First-principles data

ωB97X-D3(BJ) run on gas-phase ligand exchange Al(CH3CH(CH3)O)(CH3)2 + BH3 → AlH(CH3)2 + BH2OCH(CH3)2 finished: r_Al–H (new bond in product 1) = 1.59 Å, MBO(Al–H) for the new bond in the first product = 0.94, Hirshfeld charge q(Al) in the first product = 0.55 e, d(B–O) of the new bond in the second product = 1.34 Å, Mayer bond order (MBO) of the newly formed B–O bond in the second product = 1.39, Hirshfeld charge of the boron atom in the second product = 0.18 e